First-principles data

DFT-r2SCAN run on hexagonal HfMn4Ta(11-20) slab [P-6m2] finished: E_surf = 2.3 J/m2
DFT-r2SCAN run on orthorhombic FeSi2Zr(010) slab [Pbam] finished: E_surf = 2.0 J/m2
a search for hops corrected in HSE06 (with a learned potential, which alone relaxed some or all structures) run on orthorhombic LiTaO3 (lithium metatantalate) [Pnma] (remark: here with no correction for the supercell's size) finished: HSE06 hybrid-functional diffusion barrier of oxygen vacancies along the easiest route = 0.26 eV
r2SCAN+D4 run on rhombohedral SeTa [R-3m] finished: density ρ = 10.13 g/cc, energy relative to competing phases = 61 meV atom⁻¹, density of states at the Fermi energy = 0.34 per eV per atom
r2SCAN+rVV10 run on SnO [Pca21] finished: formation energy from the elements = -1.4 eV per atom; vs measured: SnO (P4/nmm): formation enthalpy -68.4 kcal/mol (single crystal, 298 K)
DFT-r2SCAN run on cubic B6Mg4O13 [I-43m] finished: formation energy from the elements = -2.8 eV per atom
the study of a defect (r2SCAN+rVV10, against HSE06's band edges) run on orthorhombic CuLi2NdOSSe [Pmmn], N_O finished: defect formation energy for a midgap Fermi level, minimized over the allowed atomic chemical potentials = 2.21 eV
r2SCAN+rVV10 run on RhPSe [P213] finished: formation energy from the elements = -0.8 eV per atom